First-principles data

## Cu$_2$Nb (P6/mmm, No. 191), pair: Cu Nb
a learned potential results
cost of the cheapest exchange of two atoms by a learned potential, in cells that it relaxed and DFT didn't: 2.36 eV
height of the lowest other order in the smallest cells, or in any if it lies clearly below the crystal, by a learned potential, in cells that it relaxed and DFT didn't: 132 meV per atom

## MgZnS2 (Pna21), pair: Mg Zn
a learned potential results
cost of the cheapest exchange of two atoms by a learned potential, in cells that it relaxed and DFT didn't: 0.00 eV
height of the lowest other order in the smallest cells, or in any if it lies clearly below the crystal, by a learned potential, in cells that it relaxed and DFT didn't: -4 meV per atom

## Bi$_2$CaSe$_4$ (Pm, No. 6), pair: Bi Ca
a learned potential results
cost of the cheapest exchange of two atoms by a learned potential, in cells that it relaxed and DFT didn't: -0.37 eV
height of the lowest other order in the smallest cells, or in any if it lies clearly below the crystal, by a learned potential, in cells that it relaxed and DFT didn't: -11 meV per atom

## InMg$_2$AgS$_4$ (Cm, No. 8), pair: In Mg
a learned potential results
cost of the cheapest exchange of two atoms by a learned potential, in cells that it relaxed and DFT didn't: 0.20 eV
height of the lowest other order in the smallest cells, or in any if it lies clearly below the crystal, by a learned potential, in cells that it relaxed and DFT didn't: 23 meV per atom

## CdCu$_2$GeTeS$_3$ (Cm, No. 8), pair: S Te
a learned potential results
cost of the cheapest exchange of two atoms by a learned potential, in cells that it relaxed and DFT didn't: -0.02 eV
height of the lowest other order in the smallest cells, or in any if it lies clearly below the crystal, by a learned potential, in cells that it relaxed and DFT didn't: -5 meV per atom

## ordered Mg$_{0.8}$Zn$_{0.2}$O (C2/m, No. 12), pair: Mg Zn
a learned potential results
cost of the cheapest exchange of two atoms by a learned potential, in cells that it relaxed and DFT didn't: -0.01 eV
height of the lowest other order in the smallest cells, or in any if it lies clearly below the crystal, by a learned potential, in cells that it relaxed and DFT didn't: -1 meV per atom

## Sc3AlO6 (R-3), pair: Al Sc
a learned potential results
cost of the cheapest exchange of two atoms by a learned potential, in cells that it relaxed and DFT didn't: 0.93 eV
height of the lowest other order in the smallest cells, or in any if it lies clearly below the crystal, by a learned potential, in cells that it relaxed and DFT didn't: 42 meV per atom